{"compound": "Pb jump along Si¹⁺→O→Si⁴⁺ (crossing no. 28, θ(Si–O–Si) = 150°) in SiO2/Si(110) interface structure A strained by +6.0%", "method": "PET-MAD (a learned potential)", "formation energy relative to the atom in crystalline Si [eV]": -0.171, "energy change in the hop [eV]": 1.38}